crystal & system & method & remark & hydrogen binding energy (positive when bound, relative to the free atom) for a charge-conserving reaction at q = -2 [eV] \\
\hline
a Si vacancy with added H near the interface of nitrided SiO2 on 4H-SiC(11-20) & 2.2 Å into the 4H-SiC from interface 1 & HISS & one site in one model; not checked against measurements & 4.53 \\